Calculated properties

[GGA-PBE] Ru (Fm-3m), (111) surface, 15.4 Å film: surface energy = 2.34 J/m2
[GGA-PBE] In2O3 (P3121), (0001) surface, 7.4 Å film (remark: doubtful: it includes the strain energy of another functional's geometry): surface energy = 1.09 J/m2
[PET-OMat-S+D3(BJ) (machine-learned potential)] Hf4CP4 (I4/mmm), (100) surface, 4.5 Å film: surface energy = 0.97 J/m2
[PBE+D3(BJ)] (11-20)-oriented strontium nitride fluoride surface (R-3m, No. 166), 7.6 Å film (remark: doubtful: it includes the strain energy of another functional's geometry): surface energy = 1.09 J/m2